Simulation summary

## Ti2CoGa3 (P6_3/mmc), (10-10) facet, 13.0 Å thick layer
r2SCAN+rVV10 results
surface formation energy: 1.81 J m⁻²

## GaAl4As2Sb3 (I-4m2), (100) facet, 4.2 Å thick layer
PET-OMat-S+D3(BJ) (machine-learned potential) results
surface formation energy: 0.66 J m⁻²